{"compound": "NbTe4", "space_group": "P4/mcc", "system": "(100) surface, 19.5 Å film", "method": "HSE06", "surface energy [J/m^2]": 0.12}
{"compound": "GeLu", "space_group": "P21/m, no. 11", "method": "r2SCAN", "a-axis length [Å]": 4.148, "unit-cell parameter b [Å]": 3.869, "length of lattice vector c [Å]": 5.619, "density ρ [g/cm³]": 9.811, "mean nearest-neighbour distance [Å]": 2.767, "average nearest-neighbor distance around Lu (CN = 7) [Å]": 2.954}
{"compound": "MoTa4W5", "space_group": "P4/mmm, no. 123", "system": "(110) slab, film 9.0 angstroms in thickness", "method": "BEEF-vdW", "remark": "doubtful: it includes the strain energy of another functional's geometry", "surface energy [J/m^2]": 3.09}
{"compound": "FeMg2O4", "space_group": "Fddd, no. 70", "system": "neutral interstitial O (O_i), supercell size: 28 atoms, reference: pure elements", "method": "r2SCAN", "E_f [eV]": 1.68}